crystal, theory, remark, reaction energy from total electronic energies [eV], "free energy of reaction, ΔGr, at 200 °C and a partial pressure of 1 bar for each gas [eV]", "free energy of reaction, ΔGr, at 300 °C and a partial pressure of 1 bar for each gas [eV]", "free energy of reaction, ΔGr, at 400 °C and a partial pressure of 1 bar for each gas [eV]"
reaction 1/2 Al(CH3CH(CH2)CH3)3(g) + IrCl(CO)3(g) → Ir(s) + 1/2 Al(CH3CH(CH2)CH3)Cl2(g) + CH3C(CH2)CH3(g) + 3 CO(g) + 1/2 H2(g), optB88-vdW//rev-vdW-DF2, "this method missed its lab check, putting depositions too far uphill", 1.52, -1.15, -1.64, -2.13